DFT results

At the r2SCAN with semicore states level, an O atom (bonded to 4 In at 2.05 to 2.27 Å) in reduced-density amorphous InGaZnO4 (ρ = 5.53 g cm⁻³) (non-defective cell, melt-quench realization 5) (remark: such values missed their lab check; a learned potential made the glass) shows a quadrupole coupling C_Q of ¹⁷O of 1.66 MHz.
According to r2SCAN, an O atom (bonded to 1 In and 3 Ga; to 1 In and 2 Ga without the defect; 2.91 Å from the defect) at an O vacancy holding two H (charge 0; as two H on metals; the missing O was bonded to 3 Ga; nearest metals Ga at 1.8 Å, Ga at 2.0 Å, Ga at 2.4 Å, Ga at 2.8 Å and Zn at 3.2 Å) in amorphous In-Ga-Zn oxide (In:Ga:Zn = 1:4:1) (remark: such values missed their lab check; a learned potential made the glass) has a quadrupole coupling C_Q of ¹⁷O of 5.04 MHz and a field-gradient asymmetry η of 0.24.
According to r2SCAN with semicore states, an O atom (bonded to 2 In and 2 Zn at 1.91 to 2.21 Å) in In-Ga-Zn oxide (amorphous, 10:1:1 metal atomic ratio) (non-defective cell, melt-quench realization 2) (remark: such values missed their lab check; a learned potential made the glass) has a quadrupole coupling C_Q of ¹⁷O of 2.85 MHz.
According to LAK on r2SCAN geometries, an O atom (bonded to 1 In and 2 Ga at 1.83 to 2.26 Å) in In-Ga-Zn oxide (amorphous, 4:2:3 metal atomic ratio) (non-defective cell, melt-quench realization 3) (remark: such values missed their lab check; a learned potential made the glass) has a quadrupole coupling C_Q of ¹⁷O of 5.21 MHz.
At the HSE06 on r2SCAN geometries level, an O atom (bonded to 1 In, 1 Ga and 2 Zn; 3.70 Å from the defect) at interstitial H (charge -1; as a hydroxyl; nearest metals Zn at 2.5 Å, In at 2.7 Å, Ga at 2.8 Å, In at 2.8 Å and In at 3.0 Å) in In-Ga-Zn oxide (amorphous, 1:3:2 metal atomic ratio) (remark: such values missed their lab check; a learned potential made the glass; metals trap two of the electrons, and in HSE06 such forms are almost never as stable as charge +1; includes a lasting rearrangement of the glass) shows a quadrupole coupling C_Q of ¹⁷O of -3.45 MHz.
According to LAK on r2SCAN geometries, an O atom (bonded to 3 In; 3.09 Å from the defect) at an O vacancy holding one H (charge +1; as H on metal; the missing O was bonded to 1 In and 2 Ga; nearest metals Ga at 1.7 Å, In at 2.2 Å, Ga at 2.4 Å, Ga at 2.7 Å and Ga at 3.5 Å) in amorphous In-Ga oxide (In:Ga = 3:1) (remark: such values missed their lab check; a learned potential made the glass) has a quadrupole coupling C_Q of ¹⁷O of 5.83 MHz.
At the HSE06 on r2SCAN geometries level, an O atom (bonded to 3 Zn at 1.89 to 1.91 Å) in amorphous In-Zn oxide (In:Zn = 1:2) (defect-free, quenched sample 2) (remark: such values missed their lab check; a learned potential made the glass) shows a quadrupole coupling C_Q of ¹⁷O of 4.06 MHz.
According to r2SCAN, an O atom (bonded to 3 In and 1 Zn; 2.85 Å from the defect) at interstitial H (charge -1; as H on metal; nearest metals Ga at 1.7 Å, In at 1.8 Å, Zn at 2.7 Å, In at 3.2 Å and In at 3.3 Å) in amorphous In-Ga-Zn oxide (In:Ga:Zn = 3:1:1) (remark: such values missed their lab check; a learned potential made the glass; usually not the lowest form at this charge) has a quadrupole coupling C_Q of ¹⁷O of -1.55 MHz and a field-gradient asymmetry η of 0.54.
At the LAK on r2SCAN geometries level, an O atom (bonded to 4 In; 2.29 Å from the defect) at interstitial H (charge -1; as H on metal; nearest metals In at 1.9 Å, In at 1.9 Å, In at 2.5 Å, In at 2.8 Å and Zn at 3.3 Å) in In-Ga-Zn oxide (amorphous, 5:1:3 metal atomic ratio) (remark: such values missed their lab check; a learned potential made the glass; usually not the lowest form at this charge; the sign means little, as η is near 1) shows a quadrupole coupling C_Q of ¹⁷O of -3.16 MHz.
At the HSE06 on r2SCAN geometries level, an O atom (bonded to 1 In and 2 Ga; 2.66 Å from the defect) at an O vacancy (charge 0; the missing O was bonded to 4 Ga; nearest metals Ga at 1.3 Å, Ga at 1.6 Å, Ga at 2.3 Å, Ga at 2.3 Å and Ga at 3.4 Å) in a-InGaO (In:Ga = 1:5) (remark: such values missed their lab check; a learned potential made the glass) shows a quadrupole coupling C_Q of ¹⁷O of -5.00 MHz.
According to LAK on r2SCAN geometries, an O atom (bonded to 4 In at 2.09 to 2.31 Å) in amorphous In-Ga oxide (In:Ga = 1:1) (defect-free, quenched sample 3) (remark: such values missed their lab check; a learned potential made the glass; the sign means little, as η is near 1) has a quadrupole coupling C_Q of ¹⁷O of 2.92 MHz.
At the r2SCAN level, an O atom (bonded to 1 Ga and 2 Zn; 3.89 Å from the defect) at an O vacancy holding one H (charge +1; as H on metal; the missing O was bonded to 2 Ga and 1 Zn; nearest metals Ga at 1.7 Å, Zn at 2.9 Å, Ga at 3.0 Å, Zn at 3.4 Å and Zn at 3.4 Å) in a-GaZnO (Ga:Zn = 1:2) (remark: such values missed their lab check; a learned potential made the glass) shows a quadrupole coupling C_Q of ¹⁷O of 5.11 MHz and a field-gradient asymmetry η of 0.03.
At the r2SCAN level, an O atom (bonded to 1 In, 1 Ga and 2 Zn; 2.81 Å from the defect) at an O vacancy holding one H (charge -1; as H on metal; the missing O was bonded to 1 Ga and 2 Zn; nearest metals Zn at 1.6 Å, Ga at 1.6 Å, Zn at 2.2 Å, Zn at 2.6 Å and In at 3.3 Å) in amorphous In-Ga-Zn oxide (In:Ga:Zn = 2:1:1) (remark: such values missed their lab check; a learned potential made the glass; the structure isn't a minimum in HSE06; it may ionize in a larger cell; metals trap two of the electrons, and in HSE06 such forms are almost never as stable as charge +1) shows a quadrupole coupling C_Q of ¹⁷O of 3.94 MHz and a field-gradient asymmetry η of 0.65.
At the HSE06 on r2SCAN geometries level, an O atom (bonded to 4 In at 2.11 to 2.33 Å) in In-Ga-Zn oxide (amorphous, 4:1:1 metal atomic ratio) (non-defective cell, melt-quench realization 3) (remark: such values missed their lab check; a learned potential made the glass) shows a quadrupole coupling C_Q of ¹⁷O of -1.92 MHz.
At the r2SCAN with semicore states level, an O atom (bonded to 1 Ga and 3 Zn at 1.88 to 2.16 Å) in In-Ga-Zn oxide (amorphous, 1:3:6 metal atomic ratio) (non-defective cell, melt-quench realization 2) (remark: such values missed their lab check; a learned potential made the glass; the sign means little, as η is near 1) shows a quadrupole coupling C_Q of ¹⁷O of -2.09 MHz.
At the HSE06 on r2SCAN geometries level, an O atom (bonded to 1 In and 2 Ga; 2.54 Å from the defect) at an O vacancy holding two H (charge +2; as one H on metal and a hydroxyl; the missing O was bonded to 1 In and 2 Ga; nearest metals Ga at 1.8 Å, In at 2.1 Å, Ga at 2.2 Å, In at 3.3 Å and Ga at 3.6 Å) in a-InGaO (In:Ga = 1:2) (remark: such values missed their lab check; a learned potential made the glass; the structure isn't a minimum in HSE06) shows a quadrupole coupling C_Q of ¹⁷O of 6.09 MHz.
According to r2SCAN, an O atom (bonded to 4 In; 3.92 Å from the defect) at interstitial H (charge -1; as H on metal; nearest metals In at 1.8 Å, In at 2.0 Å, In at 2.2 Å, In at 3.0 Å and In at 3.4 Å) in a-In2O3 (remark: such values missed their lab check; a learned potential made the glass; usually not the lowest form at this charge; includes a lasting rearrangement of the glass) has a quadrupole coupling C_Q of ¹⁷O of -2.82 MHz and a field-gradient asymmetry η of 0.62.
At the r2SCAN level, an O atom (bonded to 1 Ga and 3 Zn at 1.90 to 2.04 Å) in In-Ga-Zn oxide (amorphous, 1:1:2 metal atomic ratio) (non-defective cell, melt-quench realization 4) (remark: such values missed their lab check; a learned potential made the glass) shows a quadrupole coupling C_Q of ¹⁷O of -3.20 MHz and a field-gradient asymmetry η of 0.85.
At the HSE06 on r2SCAN geometries level, an O atom (bonded to 3 In and 1 Zn; 3.31 Å from the defect) at an O vacancy (charge 0; the missing O was bonded to 1 In and 3 Zn; nearest metals Zn at 1.4 Å, Zn at 1.8 Å, Zn at 1.9 Å, In at 2.3 Å and Zn at 3.0 Å) in amorphous In-Zn oxide (In:Zn = 1:1) (remark: such values missed their lab check; a learned potential made the glass) shows a quadrupole coupling C_Q of ¹⁷O of 2.17 MHz.
At the r2SCAN level, an O atom (bonded to 3 In and 1 Zn at 2.05 to 2.25 Å) in a-InZnO (In:Zn = 2:1) (non-defective cell, melt-quench realization 2) (remark: such values missed their lab check; a learned potential made the glass) shows a quadrupole coupling C_Q of ¹⁷O of -1.48 MHz and a field-gradient asymmetry η of 0.77.
According to LAK on r2SCAN geometries, an O atom (bonded to 1 In and 3 Zn; 2.75 Å from the defect) at an O vacancy holding two H (charge 0; as two H on metals; the missing O was bonded to 1 In and 3 Zn; nearest metals Zn at 2.0 Å, Zn at 2.1 Å, In at 2.4 Å, Zn at 2.6 Å and Zn at 2.6 Å) in a-InZnO (In:Zn = 1:5) (remark: such values missed their lab check; a learned potential made the glass) has a quadrupole coupling C_Q of ¹⁷O of 2.75 MHz.
According to r2SCAN, an O atom (bonded to 1 In and 2 Zn; to 1 In and 3 Zn without the defect; 1.72 Å from the defect) at interstitial H (charge -1; as a hydroxyl; nearest metals Zn at 2.4 Å, Zn at 2.4 Å, Zn at 2.5 Å, In at 2.8 Å and In at 2.9 Å) in In-Ga-Zn oxide (amorphous, 3:1:2 metal atomic ratio) (remark: such values missed their lab check; a learned potential made the glass; metals trap two of the electrons, and in HSE06 such forms are almost never as stable as charge +1) has a quadrupole coupling C_Q of ¹⁷O of 3.48 MHz and a field-gradient asymmetry η of 0.66.
According to LAK on r2SCAN geometries, an O atom (bonded to 2 In and 1 Zn; 3.93 Å from the defect) at an O vacancy holding one H (charge -1; as H on metal; the missing O was bonded to 1 In and 3 Zn; nearest metals Zn at 1.9 Å, Zn at 2.0 Å, Zn at 2.1 Å, In at 2.1 Å and Zn at 3.0 Å) in a-InZnO (In:Zn = 1:3) (remark: such values missed their lab check; a learned potential made the glass; it may ionize in a larger cell; metals trap two of the electrons, and in HSE06 such forms are almost never as stable as charge +1) has a quadrupole coupling C_Q of ¹⁷O of 3.62 MHz.
At the HSE06 on r2SCAN geometries level, an O atom (bonded to 3 Ga; 2.85 Å from the defect) at an O vacancy holding one H (charge -1; as H on metal; the missing O was bonded to 3 Ga; nearest metals Ga at 1.6 Å, Ga at 1.9 Å, Ga at 2.4 Å, Ga at 3.2 Å and Ga at 3.5 Å) in a-Ga2O3 (remark: such values missed their lab check; a learned potential made the glass; metals trap two of the electrons, and in HSE06 such forms are almost never as stable as charge +1) shows a quadrupole coupling C_Q of ¹⁷O of 5.64 MHz.